| crystal | method | remark | thermal conductivity at 300 K from Allen-Feldman theory [W m-1 K-1] | thermal diffusivity at 300 K [mm²/s] |
|---|---|---|---|---|
| non-crystalline Zr<sub>23.4</sub>La<sub>15.6</sub>O<sub>42.7</sub>N<sub>18.3</sub> | r2SCAN+rVV10 | a learned potential made the glass; this method failed its lab check; its conductivities tend to be low | 0.786 | 0.362 |
| non-crystalline Si<sub>35</sub>Sr<sub>7.2</sub>O<sub>19.1</sub>N<sub>38.7</sub> | r2SCAN+rVV10 | a learned potential made the glass; this method failed its lab check; its conductivities tend to be low | 0.906 | 0.474 |